Calculated properties

Formula, Symmetry, System, Functional, Result
IrPt2PdSi4, Pm, "germanium substituting for silicon (Ge_Si) (site 4 of 4), 12.5% Ge", DFT (r2SCAN), "a 5.551 Å; cell parameter along the b axis 3.567 Å; c-axis lattice parameter 6.041 Å; doped-site bond distance d_avg, averaged over the 8 nearest neighbours 2.625 Å; relative variation of the volume per atom 1.160 %"
Hf3NbAl2, P-3m1, "vanadium substituting for hafnium (11-fold site), 1 in 18", DFT (r2SCAN), "a 4.764 Å; c-axis lattice parameter 5.752 Å; doped-site bond distance d_avg, averaged over the 11 nearest neighbours 2.905 Å; relative variation of the volume per atom -1.086 %"
ScVAs2O8, C2/m, -, DFT (r2SCAN), a 8.144 Å; cell parameter along the b axis 5.520 Å; c-axis lattice parameter 6.503 Å; ρ_calc 4.246 g/cc; average nearest-neighbor distance 1.743 Å; average distance between As and its 4 nearest neighbours 1.700 Å
H4CoO2Br2, C2/m, "sulfur substituting for bromine (S_Br), 1 in 6", DFT (PBEsol), "a 8.770 Å; cell parameter along the b axis 8.249 Å; c-axis lattice parameter 3.609 Å; doped-site bond distance d_avg, averaged over the 2 nearest neighbours 2.103 Å; relative variation of the volume per atom -5.652 %"
bixbyite In2O3, Ia-3, "bismuth substituting for indium (Bi_In) (site 1 of 2), 1 in 16", DFT (r2SCAN), "a 10.22 Å; doped-site bond distance d_avg, averaged over the 6 nearest neighbours 2.333 Å; relative variation of the volume per atom 1.769 %"
GeO2, Ima2, "Bi substituting for Ge, 1 in 12", hybrid DFT (HSE06), "a 10.86 Å; cell parameter along the b axis 8.587 Å; c-axis lattice parameter 5.223 Å; doped-site bond distance d_avg, averaged over the 4 nearest neighbours 2.082 Å; relative variation of the volume per atom 2.420 %"
MgHgZn4Te6, P3m1, "Be substituting for Mg, 1 in 4", DFT (r2SCAN), "a 4.382 Å; c-axis lattice parameter 21.69 Å; doped-site bond distance d_avg, averaged over the 4 nearest neighbours 2.503 Å; relative variation of the volume per atom -1.599 %"
Fe2PtNi, I4/mmm, "ruthenium substituting for iron (Ru_Fe), 1 in 16", DFT (PBEsol), "a 3.637 Å; c-axis lattice parameter 7.385 Å; doped-site bond distance d_avg, averaged over the 12 nearest neighbours 2.595 Å; relative variation of the volume per atom 0.742 %"
Zn3Ga5, R-3m, -, DFT (r2SCAN), a 6.282 Å; c-axis lattice parameter 11.78 Å
W, Im-3m, "lithium substitutional (Li_W), 1 in 32", DFT (r2SCAN), "a 3.162 Å; doped-site bond distance d_avg, averaged over the 8 nearest neighbours 2.748 Å; relative variation of the volume per atom -0.591 %"
MgPt5P, P4/mmm, "antimony substituting for phosphorus (Sb_P), 1 in 4", DFT (r2SCAN), "a 3.941 Å; c-axis lattice parameter 7.062 Å; doped-site bond distance d_avg, averaged over the 8 nearest neighbours 2.578 Å; relative variation of the volume per atom 3.142 %"
Ca5SbP2, Fmmm, "carbon substituting for phosphorus (C_P), 1 in 8", DFT (r2SCAN), "a 11.08 Å; cell parameter along the b axis 11.15 Å; c-axis lattice parameter 13.77 Å; doped-site bond distance d_avg, averaged over the 8 nearest neighbours 2.798 Å; relative variation of the volume per atom -1.653 %"
LaCu7O12, Im-3, -, DFT (r2SCAN), a 7.286 Å
CaSbO4, P-1, "Cl substituting for O (site 2 of 4), 1 in 16", hybrid DFT (HSE06), a 5.237 Å; cell parameter along the b axis 5.617 Å; c-axis lattice parameter 6.346 Å; mean shortest interatomic distance from the doping site 2.689 Å; relative variation of the volume per atom 3.318 %
rock-salt CdSe, -, "antimony substituting for cadmium (Sb_Cd), 1 in 16", DFT (r2SCAN), "a 5.713 Å; doped-site bond distance d_avg, averaged over the 6 nearest neighbours 2.851 Å; relative variation of the volume per atom 0.921 %"
HfVTa2Ge2, I4mm, -, DFT (r2SCAN), a 3.813 Å; c-axis lattice parameter 14.25 Å; ρ_calc 11.81 g/cc; average nearest-neighbor distance 2.668 Å; average distance between V and its 5 nearest neighbours 2.721 Å
KN2O2SF5, P21/m, "Cl substituting for O (2-fold site), 1 in 8", r2SCAN+D3(BJ), a 5.612 Å; cell parameter along the b axis 5.495 Å; c-axis lattice parameter 10.22 Å; mean shortest interatomic distance from the doping site 2.509 Å; relative variation of the volume per atom 8.955 %
A15 Mo3Si, Pm-3n, "niobium substituting for silicon (Nb_Si), 12.5% Nb", DFT (r2SCAN), "a 4.914 Å; doped-site bond distance d_avg, averaged over the 12 nearest neighbours 2.801 Å; relative variation of the volume per atom 1.922 %"
GaAl5N5P, Cm, -, DFT (r2SCAN), a 11.87 Å; cell parameter along the b axis 3.239 Å; c-axis lattice parameter 7.718 Å
Pb2SSe, Pmmm, -, DFT (r2SCAN), a 4.290 Å; cell parameter along the b axis 6.097 Å; c-axis lattice parameter 12.88 Å
CdZn2O3, Cc, "sulfur substituting for oxygen (S_O) (site 1 of 3), 1 in 18", DFT (r2SCAN), "a 5.780 Å; cell parameter along the b axis 10.20 Å; c-axis lattice parameter 5.780 Å; doped-site bond distance d_avg, averaged over the 4 nearest neighbours 2.315 Å; relative variation of the volume per atom 2.771 %"
Sn2ZnO3, Pmn21, -, r2SCAN+rVV10, a 3.314 Å; cell parameter along the b axis 4.681 Å; c-axis lattice parameter 14.04 Å
Sc5Pd4Si6, C2/m, -, DFT (r2SCAN), a 13.80 Å; cell parameter along the b axis 9.467 Å; c-axis lattice parameter 3.982 Å
HfMoN, P3m1, -, DFT (r2SCAN), a 3.144 Å; c-axis lattice parameter 4.797 Å